Simulation summary

We ran r2SCAN on BiO₂ (C2/c) and found that its formation energy is -1.10 eV per atom.

When CsRb2OBr (P4/mmm) is calculated with r²SCAN+rVV10, the formation energy is -1.47 eV per atom.